First-principles data

Q: What does r2SCAN+U give for BiMnO5As (P-1)?
A: The maximum spin polarization of the current over all directions is 0.0 %, the max. AM spin splitting is 0.00 eV and the mean altermagnetic spin-splitting energy ⟨ΔE⟩ is 0.000 eV.